Simulation summary

At the PBEsol on r2SCAN geometries level, vacancy-mediated Ti diffusion in NbSi2 in P6222 (replacing niobium, with a niobium-site vacancy as its partner) (remark: not checked against measurements) shows an E_b(solute–vacancy), with E_b > 0 for attraction of 0.03 eV.
At the optB86b-vdW on r2SCAN geometries level, vacancy-mediated Hf diffusion in Ti2CN in I41/amd (alloy with ordered site occupancy, diffusing atom at a Ti lattice site, forming a pair with a missing Ti atom) (remark: not checked against measurements) shows an E_b(solute–vacancy), with E_b > 0 for attraction of 0.14 eV.
At the r²SCAN level, vacancy-mediated Ir diffusion in ScAl in Pm-3m (replacing aluminum, with an aluminum-site vacancy as its partner) (remark: not checked against measurements) shows an E_b(solute–vacancy), with E_b > 0 for attraction of 0.33 eV.
At the RPBE on r2SCAN geometries level, Cd migration by the vacancy mechanism in NbAl3 in I4/mmm (on Al's site, paired with a vacancy of Al) (remark: not checked against measurements) shows an E_b(solute–vacancy), with E_b > 0 for attraction of -0.05 eV.